Calculated properties

compound	symmetry	method	remark	result
trigonal UK3Si2O8	P-3m1	hybrid DFT (HSE06)	-	calculated least direct gap 4.03 eV
triclinic C12H34Cl2N4O2P2Pt	P-1	hybrid DFT (HSE06)	-	calculated least direct gap 5.51 eV; calculated band gap with spin-orbit coupling 5.38 eV; calculated least direct gap with spin-orbit coupling 5.41 eV
monoclinic Tl3SBr	C2/m	hybrid DFT (HSE06)	-	calculated least direct gap 1.49 eV; calculated band gap with spin-orbit coupling 0.86 eV; calculated least direct gap with spin-orbit coupling 1.36 eV
trigonal CeLi2Cs3Cl9	P-3m1	r2SCAN+rVV10	-	calculated least direct gap 0.94 eV
rhombohedral Sn3SrI8	R-3m	hybrid DFT (HSE06)	-	calculated least direct gap 2.74 eV; calculated band gap with spin-orbit coupling 2.52 eV; calculated least direct gap with spin-orbit coupling 2.58 eV
trigonal HoTbCs2S4	P-3m1	hybrid DFT (HSE06)	4f levels left out	calculated least direct gap 3.72 eV
triclinic UCs2Cl4F2	P-1	hybrid DFT (HSE06)	-	calculated least direct gap 3.65 eV
Li2BaSbH	Cmcm	DFT (r2SCAN)	-	calculated least direct gap 1.08 eV; calculated band gap with spin-orbit coupling 0.99 eV
tetragonal MoY2SiO8	I-4	hybrid DFT (HSE06)	-	calculated least direct gap 3.86 eV; calculated band gap with spin-orbit coupling 3.72 eV
trigonal CaTlCsCl6	P312	hybrid DFT (HSE06)	-	calculated least direct gap 3.80 eV; calculated band gap with spin-orbit coupling 3.79 eV; calculated least direct gap with spin-orbit coupling 3.79 eV
tetragonal CdMgS2	P-4m2	GW (G0W0@r2SCAN)	-	calculated least direct gap 3.52 eV; quasiparticle weight at valence top 0.78; quasiparticle weight at conduction bottom 0.82; calculated band gap with spin-orbit coupling 3.50 eV; calculated least direct gap with spin-orbit coupling 3.50 eV
hexagonal AmCeCl6	P-6	hybrid DFT (HSE06)	-	calculated least direct gap 2.33 eV